First-principles data

Compound	Space group	System	experimental value	Method	Result
monoclinic FOSc	P2_1/c	-	-	r2SCAN+rVV10	magnetic moment per atom 0.00 Bohr magnetons per atom
PbO2	P-3m1	-	-	HSE06	calculated minimum direct band gap 1.48 eV
AgCaFS	Ibca	-	-	r2SCAN	atomic volume 17.3 Å³ per atom
TiRe (B2) at Re richness 0	-	-	-	PBE (five facets)	average E_surf 1.54 J m⁻²; area fraction of the dominant facets 94.4 %; surface stress (mean) 0.463 N/m
zinc-blende HgSe	F-43m	(211) surface	-	r2SCAN	γ_surf 0.20 J m⁻²
InNi2Tb5	I4/mcm	species: O2	-	r2SCAN	energy liberated on incorporation of O2 12.74 eV per molecule; first-step O2 uptake by mass 0.6 %
InO4Sb	I4_1md	-	InO4Sb (monoclinic): density 6.89 g/cm³	r2SCAN+rVV10	ρ_calc 6.83 g cm⁻³; E_coh 4.56 eV atom⁻¹
Ca3Ga3O14Si2Ta	P321	-	density 4.63 g/cm³ (langasite type, single crystal, 298 K)	r2SCAN	ρ_calc 4.63 g cm⁻³; energy relative to competing phases 4 meV atom⁻¹; E_coh 6.03 eV atom⁻¹